Computed values

[rev-vdW-DF2] elementary step AlCl₂I* + * → AlCl₂* + I* on Al₃Ta(110) with Al termination: Al-I distance in the transition state (breaking bond) = 4.90 Å, magnitude of the transition state's imaginary frequency (rigid slab) = 18 cm-1, net Bader charge on the adsorbate in the transition state = -1.09 e, zero-point correction to the forward barrier = -0.01 eV